A Nb atom (in C16H41N4Nb; bonded to 4 N, and to O of the surface) of reacted Nb(NtBu)(NEt2)3 (turned into C16H41N4Nb (with H2 from the slab, on O)) on (101) surface of α-cristobalite SiO2 with a single-silanol density of 4.9 nm⁻² (adsorption density 0.61 nm⁻²) was studied in r2SCAN+rVV10 (remark: other products may be lower), where its smallest bonded Nb–N distance equals 1.75 Å, its maximum Nb–N bond length equals 2.38 Å, its adsorbate–substrate bond distance d(Nb–O) equals 2.01 Å and its vertical distance above the highest heavy atom of the adsorbate-free surface equals 1.9 Å. Within B2GP-PLYP-D3(BJ)//ωB97X-D3(BJ), the gas-phase electron-impact dissociative ionization Co(CO)3(NO) + e⁻ → CO⁺ + Co(CO)2(NO) + 2e⁻ (remark: not checked against measurements) is found to have a thermochemical threshold at 0 K of 15.67 eV. Within B3LYP-D4/C-PCM, the first transition state of Ge-Si bond breaking in the wet etching of SiGe by aqueous H2F3⁻ (cluster model Ge(SiH3)(OH)2-SiH3) (3 further explicit waters, etchant at 1 mol/L, direct path with no adduct; at this point: Ge-F forms, Ge-Si breaks and H transfer) is found to have an interatomic distance r(Ge-Si) for the bond to the departing group of 3.638 Å, an imaginary frequency (absolute value) of 38 1/cm, a forming Ge–F bond distance of 1.813 Å and an angle of the bond being formed to the leaving-group bond of 159 degrees. the reaction Ir(C2H5)(CO)3* → Ir(CO)3* + C2H5* on Ir(111) was studied in optB88-vdW//rev-vdW-DF2 (remark: the same calculation in rev-vdW-DF2 missed its lab check; a ligand is bound by another atom than usual; the barrier may be far too high, as the path may not begin at the reactant's lowest pose), where its E_a from the adsorbed reactant equals 1.40 eV. Within optB88-vdW//rev-vdW-DF2, the reaction AlH(CH3)2I* → AlH(CH3)2* + I* on Al-terminated θ-CuAl2(001) (remark: the same calculation in rev-vdW-DF2 missed its lab check) is found to have an E_a from the adsorbed reactant of 0.05 eV. wurtzite AlN with Be on 4.17% of the cation sites and O on 4.17% of the anion sites (stress-free, one quasi-random Al46Be2N46O2 cell, lowest unconstrained path found for polarization reversal in 48 formula units) was studied in PBEsol (remark: not checked against measurements), where its energy barrier for polarization reversal equals 89.4 meV per formula unit. AlCl3 on AlN(0001) with 75% of top Al sites capped by NH2 and 25% by NH3 (non-dissociative adsorption, θ = 1.00 nm⁻²) was studied in rev-vdW-DF2//r2SCAN+rVV10 (remark: not checked against measurements; the slab has an unscreened polarization field; counts from the monomer, though the vapour can be largely dimers), where its energy of adsorption, negative when adsorption is favorable equals -2.22 eV. polar orthorhombic (Pca21) ZrO2 with Gd on 6.25% of the cation sites, Ce on 3.12% of the cation sites and compensating vacancies on 1.56% of the O sites (stress-free, one quasi-random Zr29Gd2CeO63 cell) was studied in r2SCAN+rVV10, where its mean Bader charge on Gd atoms equals 2.21 e, its mean Bader charge on Zr atoms equals 2.69 e, its mean Bader charge on Ce atoms equals 2.37 e and its mean Bader charge on O atoms equals -1.34 e. an extra Cu atom in amorphous Ta39Al14N47 (relaxed from the largest voids, mean over sites) was studied in r2SCAN (remark: a learned potential made the glass), where its Bader charge of Cu at the transition state of the easiest hop equals -0.04 e, its Bader volume of Cu at the saddle point of the lowest-barrier hop equals 13.0 Å3, its magnetic moment of Cu at the saddle point of the lowest-barrier hop equals 0.0 μ_B and its shortest interatomic distance to Cu at the saddle point of the minimum-barrier jump equals 2.05 Å. Zn(C5H7O2)2 on hydroxylated α-Al2O3(0001) with 15.3 bridging OH per nm² (non-dissociative adsorption, θ = 0.73 nm⁻²) was studied in RPBE-D3//r2SCAN+rVV10 (remark: not checked against measurements), where its energy of adsorption, negative when adsorption is favorable equals -2.00 eV. An In atom (with a share of the trapped electrons; neighbours O at 2.14, 2.17, 2.28, 2.37 and 2.40 Å; nearest metal In at 2.81 Å; 2.97 Å from the defect) at interstitial H (charge -1; as a hydroxyl; nearest metals Zn at 2.3 Å, Zn at 2.4 Å, Ga at 2.5 Å, In at 2.7 Å and In at 3.0 Å) in a-In–Ga–Zn–O with cation ratio In:Ga:Zn = 1:2:1 was studied in r2SCAN (remark: such values missed their lab check, which had only other elements; a learned potential made the glass; metals trap two of the electrons, and in HSE06 such forms are almost never as stable as charge +1), where its QCC C_Q for In-115 equals -259 MHz and its η_Q equals 0.72. Within r2SCAN, a Zn atom (bonded to 4 O; 2.71 Å from the defect) at interstitial H (charge -1; as a hydroxyl; nearest metals Zn at 2.4 Å, Zn at 2.6 Å, Zn at 2.7 Å, Zn at 2.7 Å and Zn at 2.9 Å) in amorphous In-Zn-O with In:Zn = 1:1 (remark: not checked against measurements; a learned potential made the glass; it may ionize in a larger cell; metals trap two of the electrons, and in HSE06 such forms are almost never as stable as charge +1; includes a lasting rearrangement of the glass; without the cell's charged background, about 0.2 eV higher per unit of positive charge; with the core hole its sign may differ) is found to have an initial-state ΔBE(Zn 1s) vs. the Zn mean in the defect-free film of -0.03 eV and an initial-state chemical shift of the Zn 1s XPS binding energy from the same atom's defect-free value of -0.08 eV. Within HSE06 + transition-state theory with a kT/h prefactor, a silicon dangling bond with two O back-bonds and one Si back-bond near the SiO2/Si(001) interface (model no. 2) (0.9 Å into the amorphous SiO2 from interface 1, total charge +1, reaction: Si-H + H on an anion → bare Si + H2) (remark: one path at one site in one model; the bonds that change differ from those named; the reactants have a lower arrangement; this method missed its lab check) is found to have a decadic logarithm of the forward rate constant in 1/s, corrected for zero-point energy, at 125 °C of 10.2 and a decadic logarithm of the forward rate constant in 1/s, corrected for zero-point energy, at 400 °C of 11.5. A complex of a Zn substitutional and a Zn substitutional (ZnSi–ZnSi) in diamond cubic Si [Fd-3m] (charge 0, spin 1, about D3d symmetry, nucleus: Si with 4 Si at 2.34 to 2.36 Å, 2.34 Å from the atom with the most spin, mean of 12 alike) was studied in HSE06 (remark: the ground state is unsure; probably depends on the cell's size), where its spin density integrated over the atom's Voronoi cell equals 0.016 electrons, its spin-up minus spin-down p occupation in the atom's PAW sphere equals 0.007 electrons and its d contribution to the site's PAW-sphere spin magnetisation equals 0.002 electrons. Within r2SCAN, F bound to the Ta vacancy in NTa [P-6m2] (F with 2 Ta and 4 N neighbors) (remark: rough, from a coarse k-mesh) is found to have an Ω_rel of 1.0 Å3. In on Nb's site in Nb [Im-3m] was studied in PBEsol (remark: this method missed its lab check), where its one third of the trace of the isotropic elastic dipole tensor, Tr(P)/3 (positive if the defect expands the lattice) equals 3.3 eV. the reaction AlCpCl2* → AlCpCl* + Cl* on Al/Ni-terminated NiAl(110) was studied in optB88-vdW//rev-vdW-DF2 (remark: the same calculation in rev-vdW-DF2 missed its lab check), where its E_a from the adsorbed reactant equals 0.39 eV and its apparent activation energy relative to the gas-phase reactant equals -1.38 eV. Within PBE0-D3(BJ)//ωB97X-D3(BJ), the reactant complex of the gas-phase abstraction Ru(EtCp)2 + CH3 → Ru(cyclo[C(CH2CH2)CHCHCHCH])(EtCp) + CH4 (doublet) (remark: not checked against measurements) is found to have an enthalpy relative to the separated reactants at 298 K of -4.7 kJ/mol. Within HSE06 (partly with r2SCAN force constants) + T-matrix and Boltzmann transport, an interstitial H atom (H_i) in monoclinic O2Zr (charge state +1, free-carrier scattering neglected, directionally averaged) (remark: the same calculation in r2SCAN missed its lab check on dopants that give free carriers; the defect's scattering is probably a little low; the host's anharmonic force constants fit less well than usual) is found to have a threshold defect concentration (10% decrease in lattice thermal conductivity κ_lat, 300 K) of 3.7e+20 cm⁻³. Interstitial Li (Li_i) diffusion in wurtzite OZn [P6_3mc] (path: the lowest for long-range travel along one line, charge +1) was studied in PBEsol (remark: not checked against measurements), where its migration barrier equals 0.60 eV. Within r2SCAN, bcc Mo(100) under a thin melt-quenched Ru layer (30 atoms/nm² layer, averaged over 2 samples, 159 Å² surface cell) (remark: not checked against measurements; a learned potential made the layer; the bare face reconstructs in this cell; so thin a layer can crystallize, which makes the result depend on the cell) is found to have a k∥-conserving fraction of electron reflection of 0.42 and a fraction of electron reflection that is interband of 0.44. Within ωB97M-V//ωB97X-D3(BJ), the gas-phase dissociative ionization e⁻ + MoO2Cl(OtBu) → MoOCl(OtBu) + O⁺ + 2 e⁻ (remark: not checked against measurements) is found to have a thermochemical threshold at 0 K of 19.86 eV. An Al self-interstitial (Al_i) in Al3V [I4/mmm] (D0₂₂ phase) was studied in PBEsol + defect scattering theory (remark: not checked against measurements; only the initial slope, as a whole at.% may add far less; may not be converged with the cell's size; a host atom left its site as it relaxed), where its Δρ_0,avg/c in the dilute limit equals 73.4 μΩ cm per at.%. Within ωB97M-V//r2SCAN+rVV10, the reaction Al* + F* + H(Me2amd)(g) → Al(Me2amd)* + HF(g) (Me2amd = N,N'-dimethylacetamidinate) at a top Al atom (originally bonded to 5 F) on amorphous-state AlF3 (A = 1.39 nm² per surface cell) (remark: not checked against measurements; one site of one small amorphous model) is found to have a reaction energy of ligand uptake of -0.03 eV. Within scalar-relativistic LDA, a pair of neutral Br and Ag atoms in vacuum (lowest state found, E(AB) − E(A) − E(B)) (remark: not checked against measurements) is found to have a two-body interaction energy at 2.2 Å separation of -3.381 eV. Si–Si bond cleavage in the SiGeSn cluster model Si(SiH3)(SnH3)(OH)-SiH3 by F⁻ in aqueous solution (3 additional explicit water molecules, 1 M etchant, associative mechanism) was studied in ωB97M-V/C-PCM//B3LYP-D4 (remark: this method missed its lab check), where its effective activation Gibbs energy at 25 °C (maximum rise above the lowest preceding minimum, reactants included) equals 62.6 kJ/mol and its base-10 logarithm of the per-bond Eyring rate in s⁻¹ at 25 °C and an etchant concentration of 1 mol L⁻¹ equals 1.8. An In atom (bonded to 6 O at 2.11 to 2.34 Å) in amorphous In-Ga-Zn oxide (In:Ga:Zn = 4:1:1) (defect-free, quenched sample 1) was studied in LAK on r2SCAN geometries (remark: such values missed their lab check, which had only other elements; a learned potential made the glass; the sign means little, as η is near 1), where its QCC C_Q for In-115 equals 187 MHz. Within rev-vdW-DF2 on r2SCAN+rVV10 geometries, one V atom on free-standing graphene with a divacancy whose 4 rim atoms each carry one H (remark: not checked against measurements; assumes that the spin changes freely; leaving the opening costs more) is found to have a penetration barrier through the sheet from the landing site of 0.86 eV. gas-phase bond cleavage in SnClBr⁻ yielding SnCl + Br⁻ was studied in ωB97M-V//ωB97X-D3(BJ) (remark: not checked against measurements), where its energy change on dissociation at 0 K equals 1.71 eV. the bond scission of adsorbed WO2Cl2 that gives WOCl2* and O* on tungsten (110) was studied in RPBE//rev-vdW-DF2 (remark: a pose with a barely broken bond is lower; the saddle has no imaginary mode on a rigid slab; it probably has a faster way to split; further bonds break past the saddle), where its E_a from the adsorbed reactant equals 0.14 eV. Within CCSD(T)//PBE0-D3(BJ), the gas-phase reaction [BMe2(OAc)]2 → 2 BMe2(OAc) (remark: not checked against measurements) is found to have a heat of dissociation at 298 K of 58.0 kJ/mol. The reaction MoO2Cl2 → MoO2Cl* + Cl* at a full inhibitor layer of aniline (bound by aniline → C6H6N* + ½ H2; 2.6 per nm²) on clean Mo(110) (10 Pa gas pressure, 1.54 nm² cell) was studied in transition-state theory on rev-vdW-DF2//r2SCAN+rVV10 (remark: not checked against measurements; from a constrained structure, not a true saddle; the adsorbed precursor is ionized, so this holds only at about one per cell; the top may be a constrained point on the way into the layer; with estimated vibrations), where its log10 of the first-order rate constant for reaction of the adsorbed species, in s⁻¹, at 400 °C equals 4.4.